Simulation summary

compound	system	method	remark	isotropic ⁶⁹Ga hyperfine coupling a [MHz]	axial ⁶⁹Ga hyperfine coupling b (A∥ = a + 2b) [MHz]
beta-gallium oxide	rhenium-on-gallium substitution, charge +2, spin 1, on the Ga site with 6 O at a mean 2.00 Å, about C1 symmetry, nucleus: Ga with 6 O at 1.90 to 2.12 Å, 3.13 Å from the atom with the most spin	HSE06 hybrid DFT	the isotropic part lacks core polarization	65.4	2.22
wurtzite gallium nitride	cadmium-on-gallium substitution next to an aluminum-on-gallium substitution, charge 0, spin 1/2, about Cs symmetry, nucleus: Ga with 4 N at 1.93 to 1.95 Å, 1.94 Å from the atom with the most spin, mean of 2 alike	PBEsol on HSE06 geometries	the isotropic part lacks core polarization	-47.0	1.89